PET-OMat-S+D3(BJ) (machine-learned potential) predicts that Br substituting for Se in SbSeI (space group Pnma) (1 in 8) has a substitutional energy of -0.04 eV. PBE+D3 gives a neutral Ga-on-Al antisite (site 2 of 2) in GaAl2Sb3 (space group P3m1) (24-atom cell, from the pure elements) (remark: doubtful: it includes the strain energy of another functional's geometry) a formation enthalpy of 0.01 eV. r2SCAN predicts that rhombohedral Cs<sub>4</sub>NaLiCo<sub>2</sub>F<sub>12</sub> (space group R3m) (remark: doubtful: the cell and its end members may not have kept one structure) has a mixing energy relative to Cs<sub>2</sub>NaCoF<sub>6</sub> and Cs<sub>2</sub>LiCoF<sub>6</sub> in the R-3m structure of -5.139 meV/atom. LDA predicts that a neutral Sn vacancy in a sheet of SnO (36-atom cell) has a workfunction of 5.51 eV.